Calculated properties

compound	symmetry	case	theory	net Bader charge of hydrogen [e]	QTAIM atomic basin volume of H [Å^3]
molybdenum disilicide	I4/mmm	hydrogen trapped by the silicon vacancy, H coordinated by 1 Mo and 4 Si	r2SCAN	-0.28	4.9